DFT results

formula; symmetry; case; functional; remark; ⁷⁵As isotropic hfcc [MHz]; ⁷⁵As anisotropic hyperfine constant b (A∥ = a + 2b) [MHz]
zinc-blende GaAs; F-43m; As on Ga's site next to a vacancy of Ga, charge 0, spin 1/2, about C1 symmetry, nucleus: As with 4 Ga at 2.46 to 2.48 Å, 4.06 Å from the atom with the most spin; PBEsol on HSE06 geometries; "probably depends on the cell's size; the isotropic part lacks core polarization; in a test radical the isotropic part was over 25% off the all-electron value"; 13.0; 14.9